formula & case & theory & remark & vibrational frequency ν_min of Br (lowest of 3 modes, fixed host) [1/cm] & Br vibrational frequency (host atoms fixed, middle of three modes) [1/cm] & highest of the three Br vibrational frequencies with host atoms fixed [1/cm] \\
\hline
single Br atom inserted into amorphous Ta₃₆Si₁₄N₅₀ & in one cell, at the most stable site, with nearby atoms Ta 2.74, N 2.83, Si 2.86, Ta 2.88, N 2.94, Ta 2.95, N 3.00, Ta 3.06, Ta 3.14, Ta 3.46 Å away & r2SCAN & a most stable site has a host atom moved to another place, and a lower one may have been missed; a learned potential made the glass & 119 & 137 & 171 \\